| Compound | Space group | System | Functional | Remark | E_surf [J m⁻²] |
|---|---|---|---|---|---|
| monoclinic InBrF₂ | C2/m | (001) surface plane | r2SCAN+rVV10 | - | 0.08 |
| rhombohedral Ag₆Au₇ | R3̄m | (112̄0) surface plane | r²SCAN | - | 0.87 |
| Fe4GaAl3 | Pmmm | (112) surface | r²SCAN | - | 1.54 |
| SrCoRuO5 | C2/c | (13-4) surface | r²SCAN | perhaps lowered by a distortion | 1.06 |
| orthorhombic BaZn₂O₃ | Immm | (112) surface plane | GGA-PBEsol | - | 0.86 |
| Pd2Ge | I4/mmm | (112) surface | r²SCAN | - | 1.10 |
| Ge3Si13 | P1 | (1-10) surface | r²SCAN | may be polar | 1.57 |
| trigonal ZnTaO₃ | P3̄1m | (0001) surface plane | r²SCAN | - | 0.72 |